[r2SCAN meta-GGA] wurtzite GaN in P6_3mc, #186, complex of a F interstitial and a Ga vacancy defect, ground-state structure at each charge state q (remark: not checked against measurements): (−1/−2) double acceptor level above the valence band = 1.54 eV, pressure derivative of the (-1/-2) level position above the valence-band maximum = 7 meV/GPa, pressure coefficient of EC − ε(-1/-2) = 29 meV/GPa
[G₀W₀@r²SCAN + r²SCAN relaxation energies] ordered Sc0.125Al0.875N in Cm, #8, substitutional Ta impurity at the Sc site, ordered alloy (remark: spin-orbit coupling matters here, and is left out; less sure for a partly filled d or f shell; the host's gap may be too narrow; not converged with the cell's size; not checked against measurements): (+2/+1) double donor level above the valence band = 3.90 eV
[DD-r²SCAN] baddeleyite (ZrO2), H interstitial, total magnetic moment 1 μB for q = 0 and 0 μB for q = -1, metastable configuration at q = -1 (remark: one charge is never the lowest (negative U)): (0/−1) acceptor level above the valence band = 5.72 eV, (0/−1) acceptor level below the conduction band = 0.29 eV
[DD-RSH-CAM] CuAu-ordered GaAlAs2 in P-4m2, Na on Ga's site, an ordered alloy (remark: may be too deep): (0/−1) acceptor level above the valence band = 0.37 eV, (0/−1) acceptor level below the conduction band = 1.66 eV, (−1/−2) double acceptor level above the valence band = 0.81 eV, (−1/−2) double acceptor level below the conduction band = 1.23 eV
[HSE06 hybrid DFT] W_Se defect in freestanding single-layer 2H-WSe2 at +4% biaxial strain (remark: a charge is only barely stable; such values missed their lab check): (0/−1) acceptor level above the valence band = 1.45 eV, (0/−1) acceptor level below the conduction band = 0.03 eV, ε(0/-1) vs. vacuum = -4.14 eV
[r²SCAN with HSE06 band edges] ZnInGaO4 in R3m, #160, substitutional W impurity at the Zn site (remark: spin-orbit coupling matters here, and is left out; less sure for a partly filled d or f shell; an unsure finite-size correction; the host's gap may be too narrow): (+4/+3) transition level above the valence band = 2.10 eV, (+4/+3) transition level below the conduction band = 0.93 eV
[DD-r²SCAN] beta-Si3N4, Ir interstitial, total magnetic moment 1 μB for q = -2 and 0 μB for q = -3, metastable configuration at q = -3 (remark: one charge is never the lowest (negative U)): (−2/−3) triple acceptor level above the valence band = 5.09 eV, (−2/−3) triple acceptor level below the conduction band = 1.86 eV
[DD-r²SCAN] wurtzite AlN, substitutional Sn impurity at the Al site, ground-state structure at each charge state q (remark: not checked against measurements): (+1/−1) transition level above the valence band = 5.15 eV, pressure derivative of the (+1/-1) level position above the valence-band maximum = 21 meV/GPa, pressure coefficient of EC − ε(+1/-1) = 23 meV/GPa
[dielectric-dependent range-separated hybrid r²SCAN] B on In's site in free-standing monolayer InSe (remark: the defect holds the carrier little better than the perfect sheet does; a charge is only barely stable; such values missed their lab check): (+2/+1) double donor level above the valence band = 0.27 eV, (+2/+1) double donor level below the conduction band = 2.91 eV, ε(+2/+1) vs. vacuum = -6.68 eV
[HISS] m-HfO2, substitutional Cu impurity at the Hf site, total magnetic moment 2 μB for q = -1 and 1 μB for q = -2, metastable configuration at q = -1 (remark: this method missed its lab check): (−1/−2) double acceptor level above the valence band = 1.85 eV, (−1/−2) double acceptor level below the conduction band = 4.72 eV
[DD-r²SCAN] alpha-quartz SiO2 in P3221, vacancy of O next to a vacancy of Si, net spin 1 μB at charge +1 and 0 μB at charge 0 (remark: one charge is never the lowest (negative U)): (+1/0) donor level above the valence band = 2.82 eV, (+1/0) donor level below the conduction band = 7.76 eV
[HSE06 on r²SCAN geometries] Rh atom inserted into amorphous Si3N4, lowest-energy site per supercell, averaged over supercells (remark: not checked against measurements; a learned potential made the glass; the guest binds to a flaw of the glass in some cells; charge or spin leaves the guest in some cells; an electronic state is unsure): (+3/+2) triple donor level above the valence band = 0.44 eV